Calculated properties

Ni substituting for Al at the Σ5 (310)[001] symmetric tilt grain boundary in θ-CuAl<sub>2</sub>, most energetically favourable site, 1 impurity atom per 0.91 nm² | r2SCAN | shortest Ni-Al distance from the solute 2.35 angstrom | shortest Ni-Cu distance from the solute 2.54 angstrom | Q<sub>Bader</sub>(Ni solute) -2.38 e | V<sub>Voronoi</sub> of the Ni solute 12.2 Å³